DFT results

Q: What does B2GP-PLYP-D3(BJ)//ωB97X-D3(BJ) give for the gas-phase dissociative ionization e⁻ + Rh(iPr-amd)(CO)2 → Rh(CO)2⁺ + iPr-amd + 2 e⁻ (iPr-amd: N,N'-diisopropylacetamidinato) (remark: not checked against measurements; a ground state's spin is unsure)?
A: The thermodynamic threshold (T = 0 K) is 12.30 eV.

Task: estimate the PBE0-D3(BJ)//ωB97X-D3(BJ) result for the gas-phase dissociative electron attachment e⁻ + BH2(vinyl) → BH2 + C2H3⁻ (remark: not checked against measurements).
Answer: thermodynamic threshold (T = 0 K) 4.39 eV

Task: estimate the B2GP-PLYP-D3(BJ)//ωB97X-D3(BJ) result for the gas-phase dissociative ionization e⁻ + Si2H5(NiPr2) → SiH3SiH2NCH(CH3)2 + iPr⁺ + 2 e⁻ (parent molecule: (diisopropylamino)disilane) (remark: not checked against measurements).
Answer: thermodynamic threshold (T = 0 K) 10.71 eV

Task: estimate the r²SCAN-D4//ωB97X-D3(BJ) result for the gas-phase dissociative electron attachment e⁻ + Ir(MeCp)(cod) → Ir(cod) + MeCp⁻ (cod: 1,5-cyclooctadiene) (remark: not checked against measurements).
Answer: thermodynamic threshold (T = 0 K) 3.24 eV

Task: estimate the r²SCAN-D4//ωB97X-D3(BJ) result for the gas-phase dissociative ionization e⁻ + Si(NEt2)2 → Si(NEt2)⁺ + NEt2 + 2 e⁻ (remark: not checked against measurements).
Answer: thermodynamic threshold (T = 0 K) 9.36 eV

Task: estimate the r²SCAN-D4//ωB97X-D3(BJ) result for the gas-phase DI channel e⁻ + GaF2I → 2e⁻ + GaF2⁺ + I (remark: not checked against measurements).
Answer: thermodynamic threshold (T = 0 K) 12.29 eV

Task: estimate the PBE0-D3(BJ)//ωB97X-D3(BJ) result for the gas-phase dissociative electron attachment e⁻ + InHEt2 → InEt2 + H⁻ (remark: not checked against measurements).
Answer: thermodynamic threshold (T = 0 K) 2.26 eV

Q: What does B2GP-PLYP-D3(BJ)//ωB97X-D3(BJ) give for the gas-phase dissociative ionization e⁻ + TiCl3(OtBu) → TiCl2(OtBu) + Cl⁺ + 2 e⁻ (remark: not checked against measurements)?
A: The thermodynamic threshold (T = 0 K) is 17.08 eV.

Q: What does r²SCAN-D4//ωB97X-D3(BJ) give for the gas-phase dissociative ionization e⁻ + Ta(NtBu)(NEtMe)2 → Ta(NtBu)(NEtMe)⁺ (rearranged) + NEtMe + 2 e⁻ (remark: not checked against measurements)?
A: The thermodynamic threshold (T = 0 K) is 9.46 eV.

Q: What does B2GP-PLYP-D3(BJ)//ωB97X-D3(BJ) give for the gas-phase dissociative ionization e⁻ + SiH2(OMe)2 → SiH2(OMe) + OCH3⁺ (rearranged) + 2 e⁻ (remark: not checked against measurements)?
A: The thermodynamic threshold (T = 0 K) is 12.19 eV.

Q: What does B2GP-PLYP-D3(BJ)//ωB97X-D3(BJ) give for the gas-phase dissociative electron attachment e⁻ + GaPhCl2 → GaPhCl + Cl⁻ (remark: not checked against measurements)?
A: The thermodynamic threshold (T = 0 K) is 0.89 eV.

Q: What does r²SCAN-D4//ωB97X-D3(BJ) give for the gas-phase dissociative electron attachment e⁻ + TiCl3(NSi2H6) → TiCl3⁻ + NSi2H6 (remark: not checked against measurements)?
A: The thermodynamic threshold (T = 0 K) is 1.98 eV.